cubic K1 La1 Nb1 O6 Ti1 (F-43m), uniaxial [111] strain of +1.6% / DFT (PBE) / DOS near EF (about ±0.2 eV): 0.201 states/eV per atom
SrCd (Pm-3m) / PBE+D3 / DOS near EF (about ±0.2 eV): 0.707 states/eV per atom / average band velocity magnitude at EF: 5.812 10⁵ m/s / Voigt–Reuss–Hill shear modulus: 14.51 GPa / Hill-averaged Young's modulus: 36.04 GPa / elastic stiffness constant C11: 37.01 GPa / elastic stiffness constant C12: 16.44 GPa
monoclinic ordered Ga1.5Al0.5NP (Cm), uniaxial [010] strain of -2.4% / PBEsol+D3 / DOS near EF (about ±0.2 eV): 0.052 states/eV per atom
hexagonal P1 W1 (P63mc) / RPBE / DOS near EF (about ±0.2 eV): 0.677 states/eV per atom
La1 Lu1 Te6, 2D slab, biaxial in-plane strain ε = +1.5% / DFT (r2SCAN) (remark: doubtful) / DOS near EF (about ±0.2 eV): 0.244 states/eV per atom
orthorhombic ordered Sn0.4Si0.1Ge0.5 (Imm2) / rev-vdW-DF2 / DOS near EF (about ±0.2 eV): 0.105 states/eV per atom
trigonal Al2 O6 Sc1 Ti1 (P-3m1) / rSCAN / DOS near EF (about ±0.2 eV): 0.161 states/eV per atom / spin polarization near the Fermi level: 100 % / maximum local spin moment: 0.869 μ_B
V2O5 (Cmmm), on the lattice of Ta2O5 / DFT (PBE) / DOS near EF (about ±0.2 eV): 0.308 states/eV per atom
cubic Re1 W3 (Pm-3n), -3% equibiaxial strain in (001) / DFT (PBE) / DOS near EF (about ±0.2 eV): 0.762 states/eV per atom
rhombohedral C2 Si1 Ta1 (R3m) / LDA (VWN) / DOS near EF (about ±0.2 eV): 0.394 states/eV per atom / average band velocity magnitude at EF: 3.684 10⁵ m/s
Co2NCl (P3m1), on the lattice of Co2NBr / DFT (PBEsol) (remark: doubtful) / DOS near EF (about ±0.2 eV): 1.089 states/eV per atom / average band velocity magnitude at EF: 1.306 10⁵ m/s / spin polarization near the Fermi level: -25.86 % / maximum local spin moment: 1.714 μ_B
monoclinic Al6 Ta1 Ti1 (C2/m) / DFT (PBE) / DOS near EF (about ±0.2 eV): 0.319 states/eV per atom
orthorhombic Co2 Fe1 Ni1 (Cmmm), -1.5% (001) biaxial strain, out-of-plane dimension fixed / DFT (LDA) / DOS near EF (about ±0.2 eV): 0.919 states/eV per atom / average band velocity magnitude at EF: 2.972 10⁵ m/s / spin polarization near the Fermi level: -68.28 % / maximum local spin moment: 2.651 μ_B
trigonal Nb1 S3 Se1 Sn1 (P3m1) / rSCAN / DOS near EF (about ±0.2 eV): 0.396 states/eV per atom
monoclinic Cr2 N5 Ti3 (C2/m), -0.8% equibiaxial strain in (010) / DFT (PBEsol) / DOS near EF (about ±0.2 eV): 0.380 states/eV per atom / spin polarization near the Fermi level: -14.30 % / maximum local spin moment: 1.768 μ_B / E_strain: 2.523 meV atom⁻¹ / mean biaxial stress (tension positive): -5.625 GPa
TiGaSb (Fdd2), +2.25% shear strain between [001] and [010] / DFT (LDA) / DOS near EF (about ±0.2 eV): 0.389 states/eV per atom
rhombohedral Ca1 Cd1 Li4 Si2 (R-3m) / DFT (PBE) / DOS near EF (about ±0.2 eV): 0.210 states/eV per atom
tetragonal Co1 Ni1 Si4 (P4/mmm), +3% (001) biaxial strain, out-of-plane dimension fixed / DFT (PBE) / DOS near EF (about ±0.2 eV): 0.203 states/eV per atom
tetragonal Al1 Cu2 I1 N2 (I-4m2) / DFT (r2SCAN) / DOS near EF (about ±0.2 eV): 0.233 states/eV per atom
B2 MgSc (Pm-3m), uniaxial ε_[110] = +2%, ε⊥ = 0 / rVV10 / DOS near EF (about ±0.2 eV): 1.275 states/eV per atom / average band velocity magnitude at EF: 3.007 10⁵ m/s
cubic Ga1 Sn3 (Fm-3m) / DFT (PBE) (remark: doubtful) / DOS near EF (about ±0.2 eV): 0.568 states/eV per atom / average band velocity magnitude at EF: 11.15 10⁵ m/s
rhombohedral C1 N4 Zr5 (R-3m), +1.6% (10-10) biaxial strain, out-of-plane dimension fixed / DFT (PBEsol) / DOS near EF (about ±0.2 eV): 0.336 states/eV per atom / E_strain: 11.16 meV atom⁻¹ / mean biaxial stress (tension positive): 9.121 GPa
hexagonal Ag2O (P-3m1), +1.5% biaxial strain in the (0001) plane / DFT (r2SCAN) / DOS near EF (about ±0.2 eV): 0.572 states/eV per atom / average band velocity magnitude at EF: 3.864 10⁵ m/s / E_strain: 1.038 meV atom⁻¹ / mean biaxial stress (tension positive): 0.893 GPa
tetragonal Ni1 Pt1 Ru3 Si5 (P4mm) / DFT (PBEsol) / DOS near EF (about ±0.2 eV): 0.256 states/eV per atom